Computed values

Compound; Space group; Case; Method; Density of states N(E) averaged over approximately E_F ± 0.4 eV [states/eV per atom]
B11 TiAg; -; -; optB88-vdW; 0.612
Ti5Al2C3; R-3m; Ge substituting for Al, 1 in 8; r²SCAN; 0.315
rhombohedral potassium cadmium arsenide (KCd4As3); R-3m; neutral arsenic antisite on the cadmium site (4-fold site), 32-atom cell; OFR2; 0.129
tetragonal AgCu15Al4 intermetallic; P4/mmm; substitutional cadmium impurity at the aluminum site (site 1 of 2), 12.5% Cd; r²SCAN; 0.281